Simulation summary

Q: What does SOGGA give for orthorhombic CrTi$_2$ (#63)?
A: The energy of formation is 0.1 eV per atom.

Task: estimate the GGA-PBEsol result for tetragonal Ca$_2$K$_3$F$_7$ (#139).
Answer: energy of formation -3.3 eV per atom

Task: estimate the HSE result for trigonal Cu$_3$Te$_2$ (#164) (cell parameters taken from Ag$_3$Te$_2$).
Answer: calculated band gap 0.0 eV

Task: estimate the MS2 result for monoclinic PbLi$_2$GeTe$_3$Se (#8) (remark: doubtful: it includes the strain energy of another functional's geometry).
Answer: energy of formation -0.6 eV per atom

Q: What does r²SCAN give for ZnO (+4.5% shear deformation between [1$\bar{1}$00] and [11$\bar{2}$0])?
A: The lowest optical phonon at the zone centre (negative if imaginary) is 89.43 cm⁻¹.

Task: estimate the HSE result for rhombohedral CdSiF$_6$ (#148).
Answer: calculated band gap 7.5 eV

Q: What does GGA-PBEsol give for In2Au4SbBi (Fmmm) (remark: without LO-TO splitting)?
A: The top optical phonon is 132 cm⁻¹.

Task: estimate the r2SCAN+rVV10+SOC result for Mo2SSeTe2 (R3m).
Answer: hole mass (harmonic mean over directions) 1.064 m_e